Computed values

Task: estimate the rev-vdW-DF2 result for Nb2AsP (010) [Imm2] (6.9 Å film).
Answer: D(E) averaged from about 0.2 eV below to about 0.2 eV above EF 0.653 states/eV per atom

Task: estimate the DFT (r2SCAN) result for Sb substituting for Te in HgCdSeTe [Pmm2] (25% Sb).
Answer: unit-cell parameter a 4.436 Å, b-axis length 4.437 Å, c 6.523 Å, doped-site bond distance d_avg, averaged over the 4 nearest neighbours 2.750 Å and lattice volume change on a per-atom basis -0.569 %

Q: What does DFT-PBE give for Cu3AlIn2O6 (010) [C2/m] (14.2 Å film)?
A: The theoretical direct gap Eg,dir is 0.428 eV.

Task: estimate the PBE+D3(BJ) result for an ultrathin sheet of Mo3ReS5Te3 [Cm] (1 layer).
Answer: D(E) averaged from about 0.2 eV below to about 0.2 eV above EF 0.448 states/eV per atom

Task: estimate the WC result for HfVSi4 (010) [Amm2] (7.1 Å film).
Answer: D(E) averaged from about 0.2 eV below to about 0.2 eV above EF 0.421 states/eV per atom

Q: What does DFT (LDA) give for SnGePI [Pmn21] (remark: doubtful: it includes the strain energy of another functional's geometry)?
A: The formation energy is -0.29 eV per atom.

Task: estimate the GFN1-xTB (tight binding) result for Sb on the Ge site (next to 1 Ge and 3 Si) in Ge3Si3C2 [P3m1] (1 in 12).
Answer: D(E) averaged from about 0.4 eV below to about 0.4 eV above EF 0.260 states/eV per atom

Q: What does DFT (LDA) give for a neutral Zn antisite on the Cd site in CdZnO2 [P-4m2] (32-atom cell, from the pure elements)?
A: The formation energy E_f is -0.96 eV.

Task: estimate the DFT-PBE result for a neutral In vacancy (site 1 of 2) in InAl2N3 [P3m1] (36-atom cell, from the pure elements) (remark: doubtful: it includes the strain energy of another functional's geometry).
Answer: formation energy E_f 4.83 eV

Q: What does DFT-PBE give for the (001) surface of Hf2TiC3 [Immm] (19.1 Å film)?
A: The D(E) averaged from about 0.2 eV below to about 0.2 eV above EF is 0.242 states/eV per atom.

Task: estimate the DFT-PBE result for substitutional Mo in Ta [Im-3m] (6.25% Mo).
Answer: unit-cell parameter a 3.310 Å, doped-site bond distance d_avg, averaged over the 8 nearest neighbours 2.829 Å and lattice volume change on a per-atom basis -0.719 %

Task: estimate the DFT-PBEsol result for Fe substituting for Al in ScAlN2 [Cm] (under +1.5% of biaxial strain in the (10-10) plane ({211} on the underlying cubic axes), 1 in 9).
Answer: unit-cell parameter a 5.577 Å, b-axis length 3.298 Å, c 5.754 Å, doped-site bond distance d_avg, averaged over the 4 nearest neighbours 1.995 Å and lattice volume change on a per-atom basis 0.226 %

Q: What does DFT-PBEsol give for a slab model of the (11-20) surface of HfB2 (about 8 Å thick, with Lu for the outermost Hf)?
A: The avg. NN distance rNN is 1.977 Å, the thickness between the outermost atoms is 6.776 Å and the nearest-neighbor distance between a substituted site and the rest of the film is 2.579 Å.

Task: estimate the HSE06@PBE result for BaPbSn2O6 [Amm2].
Answer: theoretical largest spacing between adjacent energy levels near the Fermi level 2.710 eV and theoretical gap between the highest occupied and lowest unoccupied levels 2.710 eV

Q: What does rev-vdW-DF2 give for a neutral S self-interstitial in tungstenite (WS2) [P63/mmc] (24-atom cell)?
A: The largest atomic shift in the host crystal is 1.002 Å.

Task: estimate the DFT-PBEsol result for a slab model of the (001) surface of Al2Si2O7 (about 9 Å thick (on the ordered crystal's own axes), with In for the outermost Al).
Answer: CBM depth below vacuum 2.93 eV

Task: estimate the DFT-PBE result for In2Al2P2SbAs [Pm].
Answer: theoretical E_gap 0.31 eV

Task: estimate the PBE0@PBE result for hafnon (HfSiO4).
Answer: theoretical largest spacing between adjacent energy levels near the Fermi level 8.008 eV and theoretical gap between the highest occupied and lowest unoccupied levels 8.008 eV
In the lab, HfSiO4 (amorphous) shows a band gap of 6.0 eV.

Task: estimate the DFT-PBE result for HfZrCN (11-20) [R3m] (6.5 Å film).
Answer: vacuum work function 3.30 eV

Q: What does DFT-PBE give for B27 TiSi (100) (13.1 Å film)?
A: The surface energy γ is 2.32 J m-2.

Task: estimate the DFT-PBEsol result for MgZnGaAl3O8 [R3m].
Answer: theoretical density 4.490 g/cc, avg. NN distance rNN 1.931 Å, unit-cell parameter a 5.754 Å, c 14.26 Å, average bond length from Zn to its 4 closest atoms 1.957 Å and average bond length from Mg to its 4 closest atoms 1.952 Å

Task: estimate the DFT-PBEsol result for Zn on the Ga site in InGaAl2O6 [R3] (1 in 4).
Answer: maximum spin magnetic moment on a single atom 0.113 Bohr magnetons

Task: estimate the DFT-PBE result for cubic K2PtBr6 [Fm-3m].
Answer: theoretical direct gap Eg,dir 1.155 eV

Task: estimate the HSE06@PBE result for Ge2STe (010) [Cm] (6.0 Å film).
Answer: theoretical E_gap 1.01 eV